Calculated properties

formula & space group & case & theory & remark & result & experimental value \\
\hline
Sn3Se2Te & Immm & (100) face, d_slab = 8.7 Å & DFT (PBEsol) & - & calculated E_g 0.48 eV & - \\
andalusite (Al2SiO5) & - & Ga on the Al site (6-fold site), 1/8 substitution & HSE06@PBE & - & calculated maximum gap around the Fermi energy 6.583 eV; calculated energy of the lowest unoccupied state relative to the highest occupied state 6.583 eV & undoped Al2SiO5 (andalusite, Pnnm): band gap = 9.2 eV (300 K, normal-incidence specular reflectance) \\
anatase-type ZrO2 & - & (110) face, d_slab = 5.6 Å & rigid-ion Morse (force field) & - & specific surface energy 2.64 J m-2 & ZrO2 (monoclinic, P21/c): mean surface energy = 1.9 J/m² (surface enthalpy, derived from experimental data) \\
Ti2SiGe & Pmmm & Ga on the Si site, 1/8 substitution & DFT (PBEsol) & - & energy of substitution 0.23 eV & - \\
Bi3SbSeSTe4 & - & isolated sheet & DFT (PBE) & - & calculated E_g 0.94 eV & - \\
Sn2SSe & Amm2 & sheet, 4 layers & rev-vdW-DF2 & - & calculated E_g^dir 0.499 eV & - \\
HfZrSi2Se2 & Imma & - & LAK & doubtful: it includes the strain energy of another functional's geometry & excess enthalpy over a mechanical mixture of P4/nmm ZrSiSe and P4/nmm HfSiSe 3.385 meV per atom & - \\
ScIrAs & P31m & neutral As vacancy (next to 6 Ir and 3 Sc), cell size N_atoms = 27 & r2SCAN meta-GGA & - & electronic DOS in a window of about ±0.4 eV centered on the Fermi energy 0.375 states/eV per atom & - \\